DFT results

* MgTiTa [P4/nmm]: EAM (force field) stiffness matrix element C44 54.22 GPa, ν (Hill average) 0.314
* CaMg5Sn6, (010) film, about 14 Å thick ({110} on the underlying tetragonal axes), with Ag for the outermost Mg: DFT (PBEsol) (remark: doubtful) DOS within ~0.2 eV of EF 0.428 states/eV per atom
* RuCo3Si8 [Fmmm], Au_Co (site 2 of 2), substituted fraction x = 1/6: r2SCAN meta-GGA ΔE_sub 1.36 eV
* lead diselenide [Pa-3]: SevenNet-l3i5 (machine-learned potential) formation energy -0.31 eV per atom